t-HfO$_2$, Ir$_{Hf}$ defect, 1-in-8 replacement / LMBJ / total spin magnetic moment of the cell 1 Bohr magnetons / max. atomic spin moment m$_s$ 0.811 Bohr magnetons
low quartz (SiO$_2$), Sb$_{Si}$ defect, Sb doping level: 11.1% / r2SCAN / total spin magnetic moment of the cell 1 Bohr magnetons / max. atomic spin moment m$_s$ 0.230 Bohr magnetons
GaAs, Ti$_{Ga}$ defect, 1-in-16 replacement / r2SCAN / total spin magnetic moment of the cell 1.001 Bohr magnetons / max. atomic spin moment m$_s$ 0.822 Bohr magnetons
ordered Sr$_{0.8}$Ca$_{0.2}$O (I4/m, No. 87), Na$_{Ca}$ defect, 1-in-4 replacement / PBEsol (remark: doubtful: the moment doesn't fit the electron count, so bands are partly filled on this k-mesh) / total spin magnetic moment of the cell 0.731 Bohr magnetons / max. atomic spin moment m$_s$ 0.063 Bohr magnetons
Ba$_2$Cu$_2$HfS$_5$ (C2/m, No. 12), neutral V$_{S}$ defect (next to 2 Cu), 30-atom supercell / r2SCAN (remark: doubtful: the moment doesn't fit the electron count, so bands are partly filled on this k-mesh) / total spin magnetic moment of the cell 1.111 Bohr magnetons / max. atomic spin moment m$_s$ 0.042 Bohr magnetons
HfZr$_2$V$_2$N$_5$ (R$\bar{3}$m, No. 166), neutral v$_{Hf}$ defect, 40-atom supercell / HSE06 (remark: doubtful) / total spin magnetic moment of the cell 3.065 Bohr magnetons / max. atomic spin moment m$_s$ 1.951 Bohr magnetons
NaGdSe$_2$ (R$\bar{3}$m, No. 166), S$_{Se}$ defect, S doping level: 25% / r2SCAN / total spin magnetic moment of the cell 14 Bohr magnetons / max. atomic spin moment m$_s$ 7.019 Bohr magnetons
alpha-AgGaO$_2$ (R$\bar{3}$m, No. 166), Sb$_{Ag}$ defect, 1-in-7 replacement / PBEsol (remark: doubtful) / total spin magnetic moment of the cell 0.317 Bohr magnetons / max. atomic spin moment m$_s$ 0.058 Bohr magnetons